Within r2SCAN meta-GGA, cadmium-site aluminum (Al_Cd) in Cd1 Hg2 Se1 Te2 [I4̄m2] (1 in 5) is found to have a cell length a of 4.550 Å, a c-axis length of 19.26 Å, a mean dopant-site bond length (CN = 4) of 2.652 Å and a ΔV_atom/V_atom of -0.535 %. Ba4 Cu1 Pd1 Zn2 [P6̄m2] was studied in r2SCAN meta-GGA, where its cell length a equals 4.521 Å and its c-axis length equals 17.19 Å. Within DFT (PBEsol), silicon-site aluminum (Al_Si) (5-fold site) in Co1 Gd1 Si3 [I4mm] (1 in 15) is found to have a cell length a of 4.039 Å, a c-axis length of 9.494 Å, a mean nearest-neighbor distance d_NN of the dopant site of 2.287 Å and a ΔV_atom/V_atom of 0.814 %. Within r2SCAN meta-GGA, Co1 Cr1 Ti2 [P4/mmm] is found to have a cell length a of 2.970 Å, a c-axis length of 6.005 Å, a crystal density of 6.479 g/cm^3, a mean nearest-neighbor separation of 2.578 Å and a minimum interatomic distance of 2.575 Å. Within HSE06 hybrid DFT, AgAlTe2 [Pmn21] is found to have a cell length a of 4.428 Å, a unit cell dimension b of 8.944 Å, a c-axis length of 6.295 Å, a crystal density of 5.197 g/cm^3, a mean nearest-neighbor separation of 2.611 Å and a minimum interatomic distance of 2.511 Å. Within r2SCAN meta-GGA, chlorine-site bromine (Br_Cl) in Cl2 O6 Sr1 [Fdd2] (1 in 8) is found to have a cell length a of 11.55 Å, a unit cell dimension b of 12.62 Å, a c-axis length of 7.471 Å, a mean dopant-site bond length (CN = 3) of 1.665 Å and a ΔV_atom/V_atom of 0.841 %. Sulfur-site tellurium (Te_S) in Cd1 In2 S2 Se2 [C2] (1 in 10) was studied in r2SCAN meta-GGA, where its cell length a equals 8.248 Å, its unit cell dimension b equals 11.47 Å, its c-axis length equals 5.848 Å, its mean dopant-site bond length (CN = 3) equals 2.788 Å and its ΔV_atom/V_atom equals 1.788 %. Within r2SCAN meta-GGA, gallium-site scandium (Sc_Ga) in rhombohedral perovskite LaGaO₃ (1 in 6) is found to have a cell length a of 5.579 Å, a c-axis length of 13.45 Å, a mean dopant-site bond length (CN = 6) of 2.063 Å and a ΔV_atom/V_atom of 2.135 %. Al4 Ca5 [C2/m] was studied in r2SCAN meta-GGA, where its cell length a equals 11.03 Å, its unit cell dimension b equals 4.847 Å and its c-axis length equals 10.85 Å. Within r2SCAN meta-GGA, selenium-site sulfur (S_Se) in Bi1 Se1 Y1 [P4/nmm] (25% S) is found to have a cell length a of 4.260 Å, a c-axis length of 8.873 Å, a mean dopant-site bond length (CN = 5) of 3.006 Å and a ΔV_atom/V_atom of -0.909 %. Within r2SCAN meta-GGA, AuCu5 [Cmmm] is found to have a cell length a of 3.687 Å, a unit cell dimension b of 11.03 Å and a c-axis length of 3.692 Å. Al4 In2 P5 Sb1 [Cm] was studied in r2SCAN meta-GGA, where its cell length a equals 13.35 Å, its unit cell dimension b equals 4.031 Å and its c-axis length equals 11.45 Å. Within r2SCAN meta-GGA, scandium-site titanium (Ti_Sc) (12-fold site) in Sc6 Te2 Zn1 [P6̄2m] (1 in 18) is found to have a cell length a of 7.708 Å, a c-axis length of 3.854 Å, a mean dopant-site bond length (CN = 12) of 3.098 Å and a ΔV_atom/V_atom of -1.120 %. Sn substituting for As (site 4 of 4) in In2Ga3AlAs6 [Pmm2] (1 in 12) was studied in r2SCAN meta-GGA, where its cell length a equals 4.078 Å, its unit cell dimension b equals 12.48 Å, its c-axis length equals 5.909 Å, its mean dopant-site bond length (CN = 4) equals 2.676 Å and its ΔV_atom/V_atom equals 1.951 %. Within r2SCAN meta-GGA, Cu2 Se2 Si1 Te2 Zn1 [Fmm2] is found to have a cell length a of 8.096 Å, a unit cell dimension b of 8.220 Å and a c-axis length of 11.45 Å. Within r2SCAN meta-GGA, Al3 Sc12 Ti1 [P4/mmm] is found to have a cell length a of 4.425 Å and a c-axis length of 17.94 Å. Within r2SCAN meta-GGA, silicon-site iron (Fe_Si) in hexagonal CrSi₂ (1 in 18) is found to have a cell length a of 4.392 Å, a c-axis length of 6.299 Å, a mean dopant-site bond length (CN = 10) of 2.504 Å and a ΔV_atom/V_atom of 0.825 %. La1 O6 Os1 Ra2 [Fm3̄m] was studied in r2SCAN meta-GGA (remark: not the ground state), where its cell length a equals 8.675 Å, its crystal density equals 8.925 g/cm^3, its mean nearest-neighbor separation equals 2.232 Å and its minimum interatomic distance equals 1.972 Å. Within r2SCAN meta-GGA, Au1 In4 Pd1 Sr2 [Amm2] is found to have a cell length a of 7.850 Å, a unit cell dimension b of 4.579 Å, a c-axis length of 11.24 Å, a crystal density of 7.706 g/cm^3, a mean nearest-neighbor separation of 2.904 Å and a minimum interatomic distance of 2.793 Å. Zinc-site gold (Au_Zn) (site 2 of 2) in Rh3 Zn1 [R3̄m] (1 in 9) was studied in r2SCAN meta-GGA, where its cell length a equals 5.381 Å, its c-axis length equals 19.76 Å, its mean dopant-site bond length (CN = 12) equals 2.726 Å and its ΔV_atom/V_atom equals 0.895 %. Ga substituting for Be in Be2Cl3I [Cm] (1 in 12) was studied in r2SCAN+D3(BJ), where its cell length a equals 11.85 Å, its unit cell dimension b equals 5.482 Å, its c-axis length equals 5.493 Å, its mean dopant-site bond length (CN = 3) equals 2.459 Å and its ΔV_atom/V_atom equals 2.605 %. Within r2SCAN+D3(BJ), selenium-site phosphorus (P_Se) (site 1 of 3) in Pt1 S3 Se3 Sn2 [P3m1] (1 in 12) is found to have a cell length a of 3.690 Å, a c-axis length of 17.50 Å, a mean dopant-site bond length (CN = 3) of 2.614 Å and a ΔV_atom/V_atom of -0.505 %. Cu2NiZnTe4 [I-42m] was studied in r2SCAN meta-GGA, where its cell length a equals 5.871 Å and its c-axis length equals 11.73 Å. Within rVV10, antimony-site magnesium (Mg_Sb) (next to 3 Se and 3 Te) in Sb2 Se2 Te1 [R3m] (1 in 14) is found to have a cell length a of 4.190 Å, a c-axis length of 29.38 Å, a mean dopant-site bond length (CN = 6) of 2.914 Å and a ΔV_atom/V_atom of -0.938 %.